Simulation summary

Calculations on ordered PbS0.5Se0.5 (Pmm2) (at 1.5 gigapascals) with LDA yield a mean atomic volume of 25.2 Å3/atom. With PBE, we obtain for MnGa4 (Im-3m) (under uniaxial strain of -1% in the [110] direction) a total magnetic moment per atom of 0.00 μB/atom.